formula, case, theory, remark, segregation energy vs. lowest-energy bulk site in Cu (E_seg < 0: bound) [eV]
N interstitial at the asymmetric Σ75 (3 -4 0)/(2 -11 10) grain boundary in fcc Cu (misorientation 52.2°), "site no. 12 of 90 in order of increasing energy from a machine-learning potential, 1.04 solutes per nm²", RPBE, not checked against measurements, -0.49